First-principles data

ZnGa3Al4 [#53] by r2SCAN -> Al 3p orbital occupancy per atom 2.0, EF-referenced center of mass of the occupied Al 3p partial DOS -4.82 eV